Q: What does HSE06 hybrid DFT give for monoclinic Ga4SnO8 [C2/m, monoclinic]?
A: The net magnetization is 0.00 μB/atom.

Q: What does r2SCAN meta-GGA give for orthorhombic CuAlSeS [I212121, orthorhombic]?
A: The r2SCAN-BTE κ_l ∥ a at 300 K is 5.19 W m⁻¹ K⁻¹, the BTE-calculated b-direction phonon thermal conductivity κ_ph at 300 K in r2SCAN is 5.00 W m⁻¹ K⁻¹, the c-axis lattice thermal conductivity at 300 K from the Boltzmann transport equation with r2SCAN is 5.11 W m⁻¹ K⁻¹, the phonon mean free path at 50% cumulative lattice thermal conductivity at 300 K (BTE, r2SCAN) is 144.5 nm, the Tr(κ_L)/3 of the isotopically pure material at 300 K (BTE, r2SCAN functional) is 5.13 W m⁻¹ K⁻¹ and the r2SCAN BTE 4ph share of heat-carrying phonon scattering at T = 300 K is 13.8 %.

Q: What does r2SCAN meta-GGA give for tetragonal NiSc4N3 [P4mm, tetragonal]?
A: The net magnetization is 0.00 μB/atom.

Task: estimate the r²SCAN with independent particles and HSE06's gap, where absorption reaches 1 per μm result for monoclinic SrCa(O2)2 [C2/m, monoclinic] (gap: HSE06, wavelength: 589, thickness: 500).
Answer: optical absorption edge taken at α = 1 μm⁻¹ 5.09 eV

Task: estimate the Boltzmann equation in r²SCAN result for rhombohedral tristrontium tungstate [R-3c, rhombohedral] (temperature: 300).
Answer: isotropic average of the lattice thermal conductivity tensor at 300 K (Boltzmann transport, r2SCAN meta-GGA) 4.12 W m⁻¹ K⁻¹, lowest principal lattice thermal conductivity at 300 K from the phonon Boltzmann equation with r2SCAN force constants 3.85 W m⁻¹ K⁻¹, κ_L,max/κ_L,min at 300 K (r2SCAN, BTE) 1.11, average phonon linewidth-to-frequency ratio at 300 K from the Boltzmann transport equation with r2SCAN 2.28 % and wave-like tunneling fraction of the lattice thermal conductivity at 300 K from the Boltzmann transport equation with r2SCAN 9.42 %

Q: What does r2SCAN meta-GGA give for tetragonal Mn2B2H(1 0 5) surface [I41/amd, tetragonal]?
A: The surface energy per unit area is 1.02 J m-2.

Task: estimate the Boltzmann equation in PET-OMat, on a structure that the potential relaxed and DFT didn't result for cubic Zn3WO6 [Pa-3, cubic] (temperature: 300).
Answer: relative weight of the Wigner coherence term in κ_lat at 300 K (BTE with an ML interatomic potential) 25.50 %, τ_4ph⁻¹/τ_tot⁻¹ for heat-carrying phonons at T = 300 K (machine-learned potential, Boltzmann equation) 5.7 %, thermal-conductivity-weighted median phonon mean free path at 300 K from the BTE with a machine-learning interatomic potential 43.9 nm, lattice contribution to the a-axis thermal conductivity at 300 K (MLFF + BTE) 2.26 W m⁻¹ K⁻¹, lattice contribution to the thermal conductivity along b at 300 K (Boltzmann transport, ML interatomic potential) 2.26 W m⁻¹ K⁻¹ and c-axis phonon thermal conductivity κ_ph at T = 300 K (Boltzmann transport equation, MLFF) 2.26 W m⁻¹ K⁻¹

Q: What does HSE06 hybrid DFT give for orthorhombic Cs3WSbTe3 [Pnma, orthorhombic]?
A: The computed minimum direct band gap is 1.38 eV and the computed band gap with SOC is 1.23 eV.